1. stannite Cu2HgSiTe4 (I-42m), antisite Cu on the Si sublattice (CuSi): r2SCAN+rVV10 with HSE06 band edges (remark: further charges may be stable) unpaired electrons (charge -1) 2, unpaired electrons (charge -2) 1
2. scheelite-type ScVO4 (I41/a), V on Sc's site: r2SCAN with HSE06 band edges unpaired electrons (charge +2) 0.00, unpaired electrons (charge +1) 1, unpaired electrons (charge 0) 2, unpaired electrons (charge -1) 3